Simulation summary

formula & space group & case & method & result \\
\hline
Mo3Fe2CoB3 & Amm2 & - & PBEsol & E$_{form}$ -0.4 eV per atom \\
GaAl$_{2}$In$_{3}$P$_{3}$As$_{3}$ & Cm, No. 8 & (010) surface, 18.4 Å slab & revPBE & ionization energy 5.0 eV \\